DFT results

crystal; symmetry; case; theory; remark; result
MoCr8; I4/mmm; (1 0 1) face, 5.4 Å thick; DFT (r2SCAN); -; "⟨d_NN⟩ 2.239 Å; height difference between the highest and lowest nuclei in the film 4.207 Å; smallest interatomic separation 2.166 Å"
Ca2AgO6At; R3; neutral Ag-site vacancy (VAg), 40 atoms per supercell, pure elements as reference; hybrid DFT (HSE06); doubtful: it includes the strain energy of another functional's geometry; formation energy E_f 1.55 eV
In6GaSn2; C2/m; -; hybrid DFT (HSE06); doubtful; electronic DOS in a window of about ±0.2 eV centered on the Fermi energy 0.360 states/eV per atom
Sr4Ta2PN5; P1; middle pair; DFT (PBEsol); -; pair association energy (negative favors association) -0.465 eV
Ca2Au3InAl4; P-4m2; -; DFT (r2SCAN); -; "unit-cell edge length a 4.358 Å; c-axis length 10.93 Å"
WRh3; P63/mmc; Cd substituting for Rh (CdRh), site fraction 1/18; DFT (PBEsol); -; substitutional energy 1.68 eV
L12 Pt3Al; -; (3 1 1) face, 7.0 Å thick; DFT (PBEsol); -; E_vac − E_F 5.16 eV
CoCu3In6; P3m1; (11-20) face, 6.7 Å thick; r²SCAN+rVV10; doubtful: it includes the strain energy of another functional's geometry; E_surf 1.02 J/m^2
Pb2CdSe3; P-3m1; (10-10) surface, 14.6 Å film; DFT-LDA; -; calculated E_gap 0.81 eV
B5P2AsSb2; Imm2; -; DFT (PBEsol); -; enthalpy of formation 0.07 eV/atom
NbRu2Al; Fm-3m; -; SG4; -; electronic DOS in a window of about ±0.4 eV centered on the Fermi energy 0.120 states/eV per atom
Ti8Ta2C5; P-1; -; DFT (r2SCAN); -; "unit-cell edge length a 3.077 Å; lattice parameter b 5.961 Å; c-axis length 11.16 Å"
Hf4AlP; P4/mcc; -; DFT (r2SCAN); -; enthalpy of formation -0.71 eV/atom
InNiSb; F-43m; (1 1 0) face, 4.4 Å thick; hybrid DFT (HSE06); -; calculated E_gap 0.00 eV
MgAs2O6; P-31m; neutral As-site vacancy (VAs), simulation box of 27 atoms; hybrid DFT (HSE06); -; "calculated widest DOS gap near the Fermi level E_F 2.204 eV; calculated E_gap (HOMO-LUMO) 1.474 eV; net spin magnetization integrated over the cell 5 μ_B; maximum spin magnetic moment on a single atom 0.650 μ_B"
HfZr4TiN6; P3m1; -; BEEF-vdW; -; electronic DOS in a window of about ±0.4 eV centered on the Fermi energy 0.351 states/eV per atom